amorphous In-Ga-Zn oxide (In:Ga:Zn = 10:1:1), O atom (bonded to 3 In; to 4 In without the defect; 2.44 Å from the defect) at an O vacancy (charge +2; the missing O was bonded to 3 In; nearest metals In at 1.8 Å, In at 2.4 Å, In at 2.5 Å, In at 3.2 Å and In at 3.3 Å) by r²SCAN (remark: such values missed their lab check; a learned potential made the glass) -> quadrupole coupling C_Q of ¹⁷O 4.73 MHz, field-gradient asymmetry η 0.16
amorphous oxide of In and Ga in the atomic ratio 2:1, O atom (bonded to 3 Ga; 2.81 Å from the defect) at an O vacancy holding two H (charge +2; as one H on metal and a hydroxyl; the missing O was bonded to 2 In and 2 Ga; nearest metals Ga at 1.8 Å, Ga at 1.9 Å, In at 2.7 Å, In at 3.2 Å and Ga at 3.5 Å) by HSE06 on r2SCAN geometries (remark: such values missed their lab check; a learned potential made the glass; includes a lasting rearrangement of the glass) -> quadrupole coupling C_Q of ¹⁷O 7.24 MHz
amorphous InGaZnO_x (In/Ga/Zn molar ratio 3/2/1), O atom (neighbours Ga at 1.88 Å (which has 4 O), Zn at 1.97 Å (4 O), In at 2.05 Å (5 O); 2.72 Å from the defect) at an O vacancy (charge 0; the missing O was bonded to 1 In and 2 Ga; nearest metals Ga at 1.5 Å, In at 1.9 Å, Ga at 2.2 Å, Ga at 3.4 Å and Ga at 3.5 Å) by r²SCAN (remark: such values missed their lab check; a learned potential made the glass) -> quadrupole coupling C_Q of ¹⁷O -4.36 MHz, field-gradient asymmetry η 0.83
amorphous In-Ga-Zn oxide (In:Ga:Zn = 4:1:1), O atom (bonded to 3 In and 1 Zn at 2.08 to 2.43 Å), defect-free, quenched sample 7 by r2SCAN with semicore states (remark: such values missed their lab check; a learned potential made the glass) -> quadrupole coupling C_Q of ¹⁷O -3.95 MHz
amorphous In-Ga-Zn oxide (In:Ga:Zn = 1:4:1), O atom (bonded to 3 Ga; to 1 In, 2 Ga and 1 Zn without the defect; 3.70 Å from the defect) at an O vacancy (charge +2; the missing O was bonded to 1 In, 1 Ga and 1 Zn; nearest metals Ga at 2.0 Å, Zn at 2.3 Å, In at 2.8 Å, Ga at 3.1 Å and Zn at 3.1 Å) by LAK on r2SCAN geometries (remark: such values missed their lab check; a learned potential made the glass; includes a lasting rearrangement of the glass) -> quadrupole coupling C_Q of ¹⁷O 3.88 MHz
amorphous oxide of In and Ga in the atomic ratio 1:1, O atom (bonded to 2 In and 2 Ga at 1.94 to 2.24 Å), defect-free, quenched sample 5 by LAK on r2SCAN geometries (remark: such values missed their lab check; a learned potential made the glass) -> quadrupole coupling C_Q of ¹⁷O 3.27 MHz
amorphous In-Zn oxide (In:Zn = 1:3), O atom (bonded to 4 Zn; 3.70 Å from the defect) at an O vacancy holding one H (charge -1; as H on metal; the missing O was bonded to 2 In and 2 Zn; nearest metals Zn at 2.1 Å, In at 2.2 Å, In at 2.3 Å, Zn at 2.8 Å and Zn at 3.0 Å) by HSE06 on r2SCAN geometries (remark: such values missed their lab check; a learned potential made the glass; it may ionize in a larger cell; metals trap two of the electrons, and in HSE06 such forms are almost never as stable as charge +1) -> quadrupole coupling C_Q of ¹⁷O -1.40 MHz
amorphous In-Zn oxide (In:Zn = 1:5), O atom (bonded to 4 Zn at 1.89 to 2.05 Å), defect-free, quenched sample 5 by LAK on r2SCAN geometries (remark: such values missed their lab check; a learned potential made the glass) -> quadrupole coupling C_Q of ¹⁷O -1.81 MHz
amorphous InGaZnO_x (In/Ga/Zn molar ratio 3/1/1), O atom (bonded to 3 In and 1 Ga; to 2 In and 1 Ga without the defect; 1.89 Å from the defect) at an O vacancy holding one H (charge -1; as H on metal; the missing O was bonded to 2 In and 1 Ga; nearest metals In at 2.0 Å, Ga at 2.2 Å, In at 2.3 Å, In at 3.4 Å and Ga at 3.6 Å) by HSE06 on r2SCAN geometries (remark: such values missed their lab check; a learned potential made the glass; metals trap two of the electrons, and in HSE06 such forms are almost never as stable as charge +1) -> quadrupole coupling C_Q of ¹⁷O -3.29 MHz
amorphous oxide of In and Zn in the atomic ratio 1:2, O atom (bonded to 3 In and 1 Zn; 2.49 Å from the defect) at interstitial H (charge -1; as H on metal; nearest metals Zn at 1.8 Å, In at 1.9 Å, In at 2.3 Å, Zn at 2.8 Å and Zn at 3.2 Å) by r²SCAN (remark: such values missed their lab check; a learned potential made the glass; usually not the lowest form at this charge; includes a lasting rearrangement of the glass; the sign means little, as η is near 1) -> quadrupole coupling C_Q of ¹⁷O 1.67 MHz, field-gradient asymmetry η 0.91
InGaZnO4 (amorphous, quench rate = 3 K/ps), O atom (bonded to 1 In, 2 Ga and 1 Zn; 2.64 Å from the defect) at an O vacancy with one H 3.4 Å away (charge -1; as H on metal; the missing O was bonded to 2 Ga and 2 Zn; the metals nearest to the vacant site are Zn at 1.3 Å, Zn at 1.6 Å, Ga at 2.3 Å, In at 2.8 Å and Ga at 3.2 Å) by LAK on r2SCAN geometries (remark: such values missed their lab check; a learned potential made the glass; it may ionize in a larger cell; metals trap two of the electrons, and in HSE06 such forms are almost never as stable as charge +1) -> quadrupole coupling C_Q of ¹⁷O 3.36 MHz
amorphous oxide of In and Zn in the atomic ratio 2:1, O atom (bonded to 2 In and 1 Zn; 3.87 Å from the defect) at interstitial H (charge -1; as H on metal; nearest metals In at 1.8 Å, In at 2.0 Å, Zn at 2.9 Å, Zn at 3.1 Å and In at 3.4 Å) by HSE06 on r2SCAN geometries (remark: such values missed their lab check; a learned potential made the glass; usually not the lowest form at this charge) -> quadrupole coupling C_Q of ¹⁷O 3.91 MHz
In2O3 with an amorphous structure, O atom (bonded to 3 In; 3.36 Å from the defect) at an O vacancy holding two H (charge +2; as one H on metal and a hydroxyl; the missing O was bonded to 3 In; nearest metals In at 2.2 Å, In at 2.3 Å, In at 2.4 Å, In at 3.2 Å and In at 3.2 Å) by LAK on r2SCAN geometries (remark: such values missed their lab check; a learned potential made the glass) -> quadrupole coupling C_Q of ¹⁷O 3.91 MHz
amorphous oxide of Ga and Zn in the atomic ratio 2:1, O atom (bonded to 2 Ga and 1 Zn; 3.12 Å from the defect) at an O vacancy (charge +2; the missing O was bonded to 2 Ga and 2 Zn; nearest metals Ga at 2.1 Å, Zn at 2.2 Å, Ga at 2.4 Å, Ga at 3.5 Å and Zn at 3.5 Å) by HSE06 on r2SCAN geometries (remark: such values missed their lab check; a learned potential made the glass; includes a lasting rearrangement of the glass) -> quadrupole coupling C_Q of ¹⁷O 5.57 MHz
amorphous oxide of In and Zn in the atomic ratio 5:1, O atom (bonded to 4 In; 2.41 Å from the defect) at interstitial H (charge -1; as H on metal; nearest metals In at 1.9 Å, In at 2.0 Å, In at 2.9 Å, Zn at 3.1 Å and Zn at 3.4 Å) by LAK on r2SCAN geometries (remark: such values missed their lab check; a learned potential made the glass; usually not the lowest form at this charge; the sign means little, as η is near 1) -> quadrupole coupling C_Q of ¹⁷O 0.89 MHz
amorphous oxide of In and Ga in the atomic ratio 1:5, O atom (bonded to 2 In and 2 Ga; 3.36 Å from the defect) at interstitial H (charge -1; as H on metal; nearest metals Ga at 1.5 Å, In at 2.3 Å, Ga at 2.3 Å, Ga at 3.5 Å and Ga at 3.5 Å) by HSE06 on r2SCAN geometries (remark: such values missed their lab check; a learned potential made the glass; usually not the lowest form at this charge; includes a lasting rearrangement of the glass) -> quadrupole coupling C_Q of ¹⁷O 2.36 MHz